DFT results

rhombohedral C15H24CrN3 (R3) was studied in r2SCAN+rVV10, where its magnetic moment at the Cr site equals 2.32 μB.